Bi2Ta3S6 (P6_3/mcm) (relaxed using the r2SCAN functional) was studied in r2SCAN+SOC + Boltzmann transport with a constant mean free path (remark: not checked against measurements), where its Δρ_⊥/ρ_0 (orbital, averaged over three axes, Bλ = 100 T·nm) equals 5.2 %, its Δρ_⊥/ρ_0 (orbital, averaged over three axes, Bλ = 1000 T·nm) equals 78 %, its relative resistivity change from orbital motion in a longitudinal magnetic field, averaged over three axes at Bℓ = 100 T nm equals 0.24 % and its relative resistivity change from orbital motion in a longitudinal magnetic field, averaged over three axes at Bℓ = 1000 T nm equals 2.7 %. Within LAK ΔSCF on r2SCAN geometries, amorphous InGaZnO4 (defect-free, quenched sample 7) (remark: such values missed their lab check; a learned potential made the glass) is found to have a shift in mean XPS binding energy difference (O 1s − In 3d), referenced to crystalline In2O3 of 0.19 eV, an offset of the mean oxygen 1s minus gallium 2p binding-energy difference from the crystalline beta-Ga2O3 value of -0.14 eV and a shift in mean XPS binding energy difference (O 1s − Zn 2p), referenced to crystalline ZnO of -0.25 eV. Within rev-vdW-DF2, the Mo2N(001) slab (β phase, Mo/N termination) with MoO2Cl2 adsorbed is found to have an adsorption-induced change in zero-point energy of 0.03 eV, a q_Bader(ads) of -1.57 e, a work function change upon adsorption at one adsorbate per 1.08 nm² of 0.55 eV and a highest-frequency harmonic mode of the adsorbate of 698 cm^-1. Al on Zr's site in Zr (P63/mmc) was studied in PBEsol on r2SCAN geometries (remark: not checked against measurements), where its Al defect formation energy (reference: elemental bulk Al) equals -0.87 eV. Within ωB97M-V//ωB97X-D3(BJ), the gas-phase DEA reaction YI3 + e⁻ → YI2 + I⁻ (remark: not checked against measurements) is found to have a thermochemical reaction threshold ΔE(0 K) of 0.90 eV. Within PBEsol (partly with r2SCAN force constants) + T-matrix and Boltzmann transport, Bi replacing Al in wurtzite AlN (defect charge +2, conc. 1E20 cm-3, temp. 300 K, relaxation-time approx., w/o free-carrier scattering) (remark: the same calculation in r2SCAN missed its lab check on dopants that give free carriers; the defect's scattering is probably a little low; from a small supercell, whose images affect the defect strongly) is found to have a phonon frequency at 50% thermal conductivity accumulation of 6.7 THz and a cutoff phonon mean free path for 50% accumulation of κ_lat of 48 nm. gaseous Ga(O)H (name: hydridooxogallium) was studied in ωB97X-D3(BJ), where its ZPE equals 0.259 eV. Within rev-vdW-DF2//r2SCAN+rVV10, the etch step *ReF2 + *F → ReF3(g) (the Re is an adatom, and takes F from the terrace) on Re(0001) with its terrace covered by 1.0 F per nm² (surface unit cell of 1.05 nm²) (remark: not checked against measurements; the open-shell product is less sure) is found to have a reaction energy to the separated products of 4.86 eV and a ΔE_des of the gaseous product of 4.89 eV. Within PBE0-D3(BJ)//ωB97X-D3(BJ), the gas-phase atomization of LuS to Lu + S (remark: not checked against measurements; includes a large, rough spin-orbit shift; an atom's spin-orbit lowering may be too small) is found to have a bond strength (BDE, 0 K) of 5.26 eV. The Cu_i defect in MoSi2 (I4/mmm) was studied in r2SCAN meta-GGA, where its Cu Bader charge equals -1.85 e, its atomic magnetic moment of copper equals 0.0 μ_B, its trace of the relaxation volume tensor equals 16.8 Å^3, its d_min(Cu-Si) equals 2.09 Å and its d_min(Cu-Mo) equals 2.58 Å. A C atom (in C2H5S; bonded to 2 H, C and S) of the adsorbed product of the step OH* + EtSH → SEt* + H2O on surface-hydroxylated (0001) α-Al2O3 (areal density of bridging OH = 15.3 nm⁻²) (0.73 nm⁻² coverage) was studied in r2SCAN+rVV10 (remark: the product may have lower forms), where its d(C–H) equals 1.09 Å, its internuclear distance of the carbon-carbon bond equals 1.52 Å, its d(C–S) equals 1.83 Å and its height z (z = 0 at the top heavy atom of the adsorbate-free surface) equals 2.4 Å. An O atom (bonded to 1 In, 2 Ga and 1 Zn; to 1 In and 2 Ga without the defect; 2.98 Å from the defect) at an O vacancy holding one H (charge +1; as H on metal; the missing O was bonded to 2 In and 1 Zn; nearest metals In at 1.9 Å, Zn at 2.3 Å, In at 2.6 Å, Ga at 2.9 Å and Ga at 3.3 Å) in a-InGaZnO (In:Ga:Zn = 3:2:1) was studied in r2SCAN meta-GGA (remark: not checked against measurements; a learned potential made the glass; includes a lasting rearrangement of the glass; without the cell's charged background, about 0.2 eV higher per unit of positive charge; with the core hole its sign may differ), where its O 1s BE shift (initial state only) vs. mean O BE of the defect-free film equals 0.97 eV and its O 1s binding energy shift without final-state effects, relative to the same atom in the absence of the defect equals 0.52 eV. Tetrakis(dimethylamido)titanium adsorbed on a full inhibitor layer of acetic acid (bound by AcOH + OH* → C2H3O2* + H2O; 3.4 per nm²), less one molecule per cell, on amorphous SiO2 with 4.1×10¹⁴ OH/cm² (1.45 nm² surface unit cell) was studied in rev-vdW-DF2//r2SCAN+rVV10 (remark: not checked against measurements; one patch of a glass that a learned potential made; the slab has a lower form), where its ΔE_ads for the molecularly adsorbed state (negative = stable) equals -0.71 eV. Mn on In's site in bixbyite In2O3 (Ia-3) (in its lowest form at each charge) was studied in DD-r2SCAN (remark: its two charges lie on unlike sites or axes; not checked against measurements), where its (+1/0) CTL above the VBM equals 2.25 eV, its pressure coefficient of ε(+1/0) − E_V equals 30 meV/GPa and its pressure coefficient of the (+1/0) transition level relative to the conduction band, as depth below the CBM equals 6 meV/GPa. the surface reaction HCHO_ads → CH2_ads + O_ads on NiAl(110), Al/Ni termination was studied in RPBE//rev-vdW-DF2, where its activation energy from the adsorbed reactant equals 0.70 eV and its transition-state level on the energy profile, with the gas-phase reactant as zero equals 0.28 eV. the gas-phase electron–MoFCl3 collision process yielding the MoFCl2⁺ fragment ion, a neutral Cl atom and 2 free electrons was studied in PBE0-D3(BJ)//ωB97X-D3(BJ) (remark: not checked against measurements), where its thermochemical reaction threshold ΔE(0 K) equals 12.48 eV.